DFT results

| Crystal | System | Method | Remark | Result |
|---|---|---|---|---|
| Al-Nb co-doped m-Hf₀.₅Zr₀.₅O₂ (P21/c), 12.5 cat% Al and 12.5 cat% Nb | unstressed, disorder represented by a single Hf₁₂Zr₁₂Al₄Nb₄O₆₄ quasirandom cell | r2SCAN+rVV10 | - | effective coordination number around Nb 6.2; mean bond distance of Nb to its bonded neighbours 2.024 Å; effective coordination number around O 3.2; mean bond distance of O to its bonded neighbours 2.084 Å |
| cubic LaH₂ | r2SCAN-optimized geometry | DFT-HSE06 | - | ⟨v_F⟩ 6.75 ×10⁵ m/s |
| gas-phase dissociation AlMe2(SiH3)⁻ → AlMe(SiH3) + CH3⁻ | - | ωB97M-V//ωB97X-D3(BJ) | not checked against measurements | 0 K dissociation energy 3.83 eV |
| low-density a-InGaZnO₄ (ρ = 4.75 g/cm³) | In atom (bonded to 5 O at 2.05 to 2.42 Å), defect-free quenched configuration #7 | HSE06 on r2SCAN geometries | such values missed their lab check, which had only other elements; a learned potential made the glass | ¹¹⁵In NQCC (C_Q) 451 MHz |
| Ta(NH)I* dissociation into TaI* + NH* on the nitrogen-terminated (101̄1) surface of ε-TaN | - | harmonic transition-state theory on RPBE//rev-vdW-DF2 | the saddle has no imaginary mode on a rigid slab | log10 of the forward rate constant in s⁻¹ at 200 °C 2.6; log10 of the forward rate constant in s⁻¹ at 300 °C 4.3; log10 of the forward rate constant in s⁻¹ at 400 °C 5.6; log10 of the site-normalized backward rate constant in s⁻¹ at unit coverages, 300 °C 7.4 |
| pristine wurtzite ZnO(101̄0) | C atom (in C2H6N; bonded to 3 H and N; C-N 1.45 Å) of the adsorbed product of the step Hf(NMe2)4 → Hf(NMe2)3* + NMe2*, adsorbed at an areal density of 0.75/nm² | HSE06 ΔSCF on r2SCAN+rVV10 geometries | not checked against measurements; the product may have lower forms | C 1s core-electron binding energy shift (ΔCEBE) relative to C coordinated by 3 H and one N in the free TDMAH molecule -1.16 eV |
| SiH₂Cl₂ adspecies on the Si termination of C54 TiSi₂(111) | - | detailed balance with unit sticking on optB88-vdW//rev-vdW-DF2 | the same calculation in rev-vdW-DF2 missed its lab check on binding energies; some starts fell apart, so it may be short-lived | log10 k_des (s⁻¹) at 200 °C 12.0; log10 k_des (s⁻¹) at 300 °C 12.7; log10 k_des (s⁻¹) at 400 °C 13.1 |
| Si(100)-(2×1):H with one H per dimer atom | (1-ethyl-1,4-cyclohexadiene)(ethylbenzene)ruthenium adsorbed, 10 Pa gas pressure, 1.18 nm² cell | transition-state theory on rev-vdW-DF2//r2SCAN+rVV10 | not checked against measurements | log10 of the equilibrium fractional coverage of the molecular (non-dissociated) precursor state at 250 °C, ignoring its reactions -9.3 |
| polar orthorhombic (Pca21) Hf0.5Zr0.5O2 with Ca on 3.12% of the cation sites and compensating vacancies on 1.56% of the O sites | (111) film at +2% biaxial strain, one quasi-random Zr16Hf15CaO63 cell | r2SCAN+rVV10 | - | cell volume normalized per cation site 34.43 Å3; d_polar, anion average, referenced to fluorite sites 0.254 Å; σ_∥ (mean in-plane stress, tensile positive) 6.4 GPa |
| the gas-phase dissociation Ge(dmamp)2 → Ge(dmamp) + dmamp | dmamp: 1-dimethylamino-2-methyl-2-propoxo | r2SCAN-D4//ωB97X-D3(BJ) | not checked against measurements | 0 K bond dissociation energy 3.74 eV |
| decomposition of adsorbed CH₃N(CH)CH₂ to adsorbed CH₃NCH and adsorbed CH₂ on the Cu(111) surface | - | harmonic transition-state theory on RPBE//rev-vdW-DF2 | - | log10 of the forward rate constant in s⁻¹ at 200 °C -2.1; log10 of the forward rate constant in s⁻¹ at 300 °C 0.6; log10 of the forward rate constant in s⁻¹ at 400 °C 2.5; log10 of the site-normalized backward rate constant in s⁻¹ at unit coverages, 300 °C 4.1 |
| an isolated pair of neutral Li and V atoms | lowest electronic state found, relative to the separate atoms | scalar-relativistic MP2 | not checked against measurements | two-body interaction energy at 0.3 Å separation 694.1 eV; two-body interaction energy at 0.35 Å separation 475.0 eV; two-body interaction energy at 0.4 Å separation 335.6 eV; two-body interaction energy at 0.45 Å separation 244.6 eV; two-body interaction energy at 0.5 Å separation 183.5 eV; two-body interaction energy at 0.6 Å separation 110.4 eV |
| Pca2_1 ZrO₂ (001) slab in vacuum (5 cation layers) | polar axis along c, clean surfaces, labeled by the as-cut polarization | HSE06 on r2SCAN+rVV10 geometries | not checked against measurements | ΔE_bulk of the parent phase relative to the m-phase (P21/c) 62.7 meV per cation |
| the gas-phase reaction TiCp(OMe)3 → TiCp(OMe)2 + OMe | - | PBE0-D3(BJ) | - | reactant Ti-O distance to the leaving group 1.812 Å; Σ(Wiberg-Mayer bond orders) to the leaving ligand 0.95; compliance-based force constant of the bond that breaks 296 N/m; total Bader charge of the departing ligand in the reactant complex -0.58 e; D_e to unrelaxed fragments 393 kJ mol⁻¹ |
| supported Sn_5 cluster on bare α-Al₂O₃(0001) | lowest-energy geometry found, no chemical reaction with the support | rev-vdW-DF2 | the same calculation in r2SCAN+rVV10 missed its lab check; the program warned about an electronic state; the flat form isn't level | binding energy per atom relative to free atoms (positive = bound) 2.96 eV |
| gaseous GeBr2I⁺ | singlet, cation of: dibromoiodogermyl radical | ωB97X-D3(BJ) | - | Ge–Br distance (center to ligand) 2.196 Å; d(Ge–I) 2.376 Å; Br–Ge–Br valence angle 117 °; bromine–germanium–iodine angle 121 ° |